Computed values

orthorhombic Pd₃Pt₄(010) surface (Immm), 3.9 Å film; DFT (PBEsol); mean density of states in a window of roughly ±0.2 eV centred on EF 1.846 states/eV per atom
monoclinic SnCdPb₃Te₅(010) surface (Cm), 6.7 Å film; r2SCAN meta-GGA; surface energy 0.38 J/m2